Simulation summary

Al1 As3 Ga2 (Imm2), (010) surface, t_film = 12.2 Å
functional: MACE-MPA-0 (machine-learned potential)
γ_surf: 0.55 J/m^2

hcp Cd, (101̄0) surface, t_film = 7.6 Å
functional: GGA-PBEsol
remark: doubtful
γ_surf: 0.54 J/m^2
measured: Cd (phase not stated): mean surface energy 0.67 J/m² (573 K)

Ag1 Co3 (Pm3̄m), (111) surface, t_film = 8.5 Å
functional: PET-OMat-S (machine-learned potential)
γ_surf: 1.38 J/m^2

Ge1 Si3 Ti2 (C2), (100) surface, t_film = 8.4 Å
functional: PET-OMat-S (machine-learned potential)
γ_surf: 1.62 J/m^2